Fe4Pd6ZnAg (No. 139) by HSEsol → electronic density of states near the Fermi level (within about 0.4 eV) 0.309 states/eV per atom, spin polarization near the Fermi level -42.56 %, maximum spin magnetic moment on a single atom 3.649 Bohr magnetons, energy of mixing ΔE_mix (reference states: Fe2Pd3Zn and Fe2Pd3Ag, both in space group P4/mmm) -9.193 meV atom⁻¹
Nb2TaTiSi2 (Immm) by DFT-PBEsol → electronic density of states near the Fermi level (within about 0.4 eV) 0.573 states/eV per atom, maximum zone-centre phonon frequency ω_max of the modelled cell 412.0 cm^-1
W4V2CN5 (No. 156), with the lattice vectors of Nb4V2CN5 by DFT-r2SCAN → electronic density of states near the Fermi level (within about 0.4 eV) 0.561 states/eV per atom
Ta2NbS6 (Cm) by optPBE-vdW → electronic density of states near the Fermi level (within about 0.4 eV) 0.673 states/eV per atom, maximum zone-centre phonon frequency ω_max of the modelled cell 383.0 cm^-1, energy of mixing ΔE_mix (reference states: TaS2 and NbS2, both in space group R3m) -1.203 meV atom⁻¹